AuSn2Bi [#123]
functional: BLYP
mean density of states in a window of roughly ±0.2 eV centred on EF: 0.496 states/eV per atom
average vF: 9.149 10⁵ m/s

Sb8SeS5Te6 [#6]
functional: r2SCAN+D4
remark: doubtful: it includes the strain energy of another functional's geometry
formation enthalpy: -0.2 eV per atom